Computed values

[PBEsol] O segregant at the coincidence interface between Mo(110) and β-Si3N4(0001), one solute atom per 1.05 nm², matched at 15:2 surface cells, rotated by 19.5°, Si3N4 strained by 3.6% and 1.5% (remark: the same calculation in r2SCAN missed its lab check; an idealized interface, with no sites tried inside the Si3N4; the fracture surfaces are metastable; includes a transfer of charge that parted faces wouldn't have): change in Griffith work of interfacial separation per solute atom (Rice-Wang, negative if embrittling), solute on the Si3N4 fracture surface = 1.98 eV
[PBE0-D3(BJ)//ωB97X-D3(BJ)] gas-phase dissociative electron attachment e⁻ + SnMe2(CF3) → SnMe(CF3)⁻ + CH3 (remark: not checked against measurements): thermodynamic threshold (T = 0 K) = 0.15 eV